Simulation summary

Compound  Space group  Case  Method  Remark  Result  measured
Cu₃VTi₂  P3m1  -  LDA  -  ΔH_f 0.12 eV per atom  -
Mg2ZrSiO6  R3  -  SevenNet-0 (machine-learned potential)  -  C44 69.84 GPa  -
TaBiO₂Se₂  P3m1  -  PBE+D3(BJ)  -  ΔH_f -0.80 eV per atom  -
GaB₃N₂As₂  Pmm2  at a pressure of 4 GPa  rev-vdW-DF2  -  unit-cell parameter a 3.170 angstrom; lattice parameter b 5.914 angstrom; lattice constant c 5.486 angstrom; density 4.521 g/cm^3; mean distance to the closest neighbouring atom 1.629 angstrom; minimum first-shell distance around Ga 1.807 angstrom  -
Co₄Mn₃WP₄  Pm  (100) plane strained biaxially by +2.25%  PBE  -  largest Co–ligand distance in the first coordination shell 2.761 angstrom; lattice strain perpendicular to the (100) planes -1.981 %  -
Zn₂CdMgTe₄  P-4m2  -  PBE+D3  -  effective mass of electrons 0.11 mₑ  -
double perovskite barium nickel tungstate  -  -  r2SCAN  -  bulk modulus K 145 GPa  -
hcp silver  P6₃/mmc  (0001) plane strained biaxially by -2%  PET-OMat-S (machine-learned potential)  without LO-TO splitting  maximum zone-center phonon frequency (no LO-TO splitting) 159 cm^-1  -
lead selenide  -  free-standing 2D crystal, both in-plane lattice constants changed by -2%  LDA  -  effective mass of electrons 0.09 mₑ  -
hexagonal boron nitride  -  (0001) plane strained biaxially by +3%  SCAN  -  effective mass of electrons 0.53 mₑ  -
Cd₄GeSiO₈  I-4  -  SevenNet-0 (machine-learned potential)  -  Voigt–Reuss–Hill shear modulus 22.29 GPa; Hill-averaged Young's modulus 60.84 GPa; C11 93.99 GPa; C12 67.83 GPa; C13 61.96 GPa; C33 103.7 GPa  -
Li₃AgH₈N₄  I-4  -  AM05  -  volume per atom 8.6 Å³ per atom  -
SnSi₄C₃Ge₂  R3m  at a pressure of 4 GPa  LDA  -  volume change -2.935 %  -
PdTe2  P-3m1  at 3 GPa  PBEsol  -  lowest optical phonon frequency at Γ (imaginary shown as negative) 76.33 cm^-1  -
TaTiHf₂O₈  P2/m  -  PBE  -  ΔH_f -3.17 eV per atom  -
GaInSeTe  P6₃mc  -  SevenNet-0 (machine-learned potential)  doubtful: it includes the strain energy of another functional's geometry  ΔH_f -0.39 eV per atom  -
potassium niobate  Amm2  -  r2SCAN  -  unit-cell parameter a 3.968 angstrom; lattice parameter b 5.714 angstrom; lattice constant c 5.739 angstrom; density 4.595 g/cm^3  a = 4.007 Å (perovskite, on the paper's own axes), density 4.617 g/cm³ (orthorhombic)
Cu₂CaP₂  I4/mmm  -  PBE+D3(BJ)  -  volume per atom 15.2 Å³ per atom  -
Al₄PAs₂Sb  Pm  -2.25% biaxial strain in (010), no Poisson relaxation  PBEsol  -  computed bandgap energy 0.76 eV  -
Sn2Ge3Si7  Cm  -  PET-MAD-S 1.6 (machine-learned potential)  -  Voigt–Reuss–Hill shear modulus 42.94 GPa; Hill-averaged Young's modulus 107.3 GPa; ν (Hill average) 0.249; empirical Vickers hardness estimate 6.484 GPa; polycrystalline longitudinal elastic wave velocity v_l 5.710 km s⁻¹; isotropic aggregate V_S 3.302 km s⁻¹  -
BaTiO3  I4/m  -  LDA  -  computed bandgap energy 2.48 eV  BaTiO3 (P4mm): band gap 3.05 eV (ceramic, 298 K)
LiMgPdSn-type AlCoMnV  -  -  SevenNet-0 (machine-learned potential)  -  volume per atom 12.2 Å³ per atom  -
RuMoWO₉  P4mm  -  LDA  -  computed bandgap energy 0.00 eV  -
MoW₂NbS₈  Pmm2  -  PBE  doubtful: it includes the strain energy of another functional's geometry  ΔH_f -0.89 eV per atom  -